Simulation summary

At the DFT (LDA) level, a (110) thin film of stannic oxide (≈7-Å-thick layer) shows an electron affinity of 5.5 eV.
According to Stillinger-Weber (force field), HgZnSTe [Cm] has a volume of 26 Å³/atom.